reaction CH₂CH(CH₂)O* + O* → CH₂CH(CH)O* + OH* on the Ir(100) surface
functional: rev-vdW-DF2
C-H bond length in the transition state (breaking bond): 1.44 Å
length of the forming H-O bond in the transition state: 1.23 Å
ν‡ (magnitude of the imaginary frequency, fixed slab): 1563 cm⁻¹
total net Bader charge of the adsorbed species in the TS geometry: -1.21 e
ZPE difference between transition state and initial state: -0.17 eV

the reaction Ru(dmpd)2* → Ru(CH3C(CH)CHC(CH2)CH3)(dmpd)* + H* on Ru(0001) precovered with 0.6 dmpd per nm², 1.59 nm² cell, dmpd: 2,4-dimethylpentadienyl
functional: rev-vdW-DF2
C-H bond length in the transition state (breaking bond): 1.54 Å
ν‡ (magnitude of the imaginary frequency, fixed slab): 774 cm⁻¹
total net Bader charge of the adsorbed species in the TS geometry: -0.34 e
ZPE difference between transition state and initial state: -0.14 eV

loss of one H atom from adsorbed HCHO to the Rh(111) surface, leaving HCO* and H*, at a PF₃ precoverage of 3.0 per nm², in-plane cell area 1.01 nm²
functional: rev-vdW-DF2
C-H bond length in the transition state (breaking bond): 1.39 Å
ν‡ (magnitude of the imaginary frequency, fixed slab): 385 cm⁻¹
total net Bader charge of the adsorbed species in the TS geometry: -0.36 e
ZPE difference between transition state and initial state: -0.14 eV